SrNi2As4 (No. 70); DFT (r2SCAN); theoretical energy gap: 0.00 eV
Rb3BP2 (C2/c); hybrid DFT (HSE06); theoretical energy gap: 2.34 eV